Calculated properties

Within DFT (LDA), rhombohedral ordered BaSi$_{1.25}$Ge$_{0.75}$ (R3, #146) (remark: doubtful: it includes the strain energy of another functional's geometry) is found to have an energy of mixing from BaSi2 and BaGe2 in the P4332 structure of 9.02 meV/atom.
rhombohedral ordered BaSi$_{0.25}$Ge$_{1.75}$ (R3, #146) was studied in DFT-HSE06, where its energy of mixing from BaSi2 and BaGe2 in the P4332 structure equals 2.062 meV/atom.